Computed values

LDA gives Hf$_4$Pd [I4/mmm, tetragonal] a density of states within about 0.2 eV of the Fermi energy of 1.045 states/eV per atom.
PET-OMat-S (machine-learned potential) gives Se substituting for P (5-fold site) in La2Ir2Pt2P3 [I-4m2] (1 in 12) an energy of substitution of 1.26 eV.
BEEF-vdW predicts that a neutral Au vacancy defect ($\mathrm{Vac_{Au}}$) (site 3 of 3) in Y$_2$Au$_4$ZnGa$_3$ [P$\bar{4}$m2, tetragonal] (30-atom cell, chemical potentials of the pure elements) (remark: doubtful: it includes the strain energy of another functional's geometry) has a formation energy E$_f$ of 0.33 eV.
PBEsol gives Ru5Co [R32] a density of states within about 0.4 eV of the Fermi energy of 0.969 states/eV per atom.
HSE06 predicts that Mo substituting for Ag (site 2 of 2) in Ag3PSe4 [Pmn21] (1 in 12) has a theoretical largest gap near E$_F$ of 0.394 eV and a theoretical HOMO-LUMO energy gap ΔE$_{HL}$ of 0.000 eV.
r2SCAN predicts that a neutral Sr vacancy defect ($\mathrm{Vac_{Sr}}$) in strontium scandate [Fd$\bar{3}$m, cubic] (56 atoms/cell) has a total magnetic moment per cell of 2 μ_B and a largest local spin magnetic moment μ$_{spin}$ of 0.413 μ_B.
TPSSh gives substitutional Pb on the Sn site ($\mathrm{Pb_{Sn}}$) in calcium orthostannate [Imma, orthorhombic] (site fraction 1/4) a theoretical largest gap near E$_F$ of 2.887 eV and a theoretical HOMO-LUMO energy gap ΔE$_{HL}$ of 2.887 eV. When undoped Ca2SnO4 (Pbam) is measured, the band gap is 5.05 eV.
PBEsol predicts that AgHgPS4 [I-4] has an atomic volume of 23.5 Å³/atom.
r2SCAN gives Y$_4$RuPt$_3$(110) [P4/mmm, tetragonal] (9.7 Å slab) (remark: doubtful) a density of states within about 0.2 eV of the Fermi energy of 0.558 states/eV per atom.
HSE06 predicts that zirconium disulfide(001) [Fd$\bar{3}$m, cubic] (12.9 Å slab) has a theoretical minimum direct band gap of 1.347 eV.
PBEsol gives the (111) face of cubic diamond (carbon) (H-terminated 4.1 Å slab) a CBM depth below vacuum of 1.03 eV.
SevenNet-l3i5+D3(BJ) (machine-learned potential) predicts that In3Ga3SSe5 [Cm] has an atomic volume of 26.8 Å³/atom.